strained cells' levels (r2SCAN, without spin-orbit coupling) predicts that LiTiIrSi (F-43m) (temperature: 900, bands: hse06, carriers: holes, doping: 19) has a valence-band deformation potential of 1.6 eV.
r2SCAN+rVV10 gives TlInS2 (C2/c) a shear modulus of 10 GPa and a Young modulus of 26 GPa.
Boltzmann equation in r2SCAN+rVV10 gives Ag₃NbSe₄ (P-43m) (temperature: 300) a mean κ_lat at T = 300 K obtained by solving the phonon Boltzmann equation with r2SCAN force constants of 1.61 W/m-K, a minimum principal component of κph(300 K) from the BTE at the r²SCAN level of 1.61 W/m-K, a κL anisotropy (max/min) at 300 K from the r²SCAN phonon BTE of 1.00, an average phonon linewidth-to-frequency ratio at 300 K from the Boltzmann transport equation with r2SCAN of 2.90 % and a proportion of κL due to wave-like phonon tunnelling at 300 K (Boltzmann equation, r2SCAN) of 4.11 %.
r2SCAN predicts that ReGaSi (I4mm) has a calculated band gap of 0.27 eV.
r2SCAN predicts that Zr₂Nb₂In (I4/mmm) has a formation energy of -0.16 eV per atom.
r2SCAN gives Lu₃Au₃Sb₄ (I-43d) a cell volume per atom of 23.5 Å³/atom.
r2SCAN predicts that ScTi₂W₃C₆ (R3m) has a formation energy of -0.54 eV per atom.
r2SCAN predicts that CuBe₂BS₄ (I-4) has a shear modulus of 68 GPa and a Young modulus of 170 GPa.
r2SCAN gives ZnGa3Al2As6 (P31m) a formation energy of -0.42 eV per atom.
r2SCAN+U predicts that BaFe2O4 (Cmc21) has a total magnetic moment per atom of 0.00 Bohr magnetons per atom.
HSEsol gives Ca₂Al₃O₆ (I-43m) a calculated band gap of 1.68 eV.
r2SCAN+U predicts that CoFe₃Rh₈O₁₆ (P-4m2) has a mass density of 6.90 g/cc and a ΔE vs. competing phases of 35 meV atom⁻¹.
Boltzmann transport at a constant relaxation time (r2SCAN's bands fitted to HSE06's, without spin-orbit coupling) gives Ca₂ReAgH₆ (Fm-3m) (temperature: 600, bands: hse06, doping: 21) a thermoelectric power for 10²¹ holes/cm³ at 600 K assuming a constant relaxation time of 271 μV/K, a hole conductivity effective mass at p = 10²¹ cm⁻³ and 600 K of 3.79 m_e, a p-type Fermi surface complexity factor Nv*K* (10²¹ cm⁻³, 600 K) of 3.5, a maximum p-type power factor at 600 K (τ = 10 fs) of 54.7 μW/(cm K²), a p-type PF_max (best axis, 600 K, τ = 10 fs) of 54.7 μW/(cm K²) and a p-type PF_best/PF_worst at 600 K and the optimal doping for the best axis of 1.0.
r2SCAN gives Fe7Ga (Im-3m) a cell volume per atom of 11.9 Å³/atom.
r2SCAN+U predicts that Fe₄O₃F₅ (Cmcm) has a cell volume per atom of 11.3 Å³/atom.
r2SCAN predicts that Ag₃In₈Ga (Pm-3m) has a mass density of 7.47 g/cc, a ΔE vs. competing phases of 0 meV atom⁻¹, a cohesive energy of the solid of 2.60 eV per atom and a DOS at the Fermi level of 0.32 per eV per atom.